DFT results

Tl2CdGeO4 (I-4), on the lattice of K2CdGeO4; HSE06; theoretical band gap E_g: 2.9 eV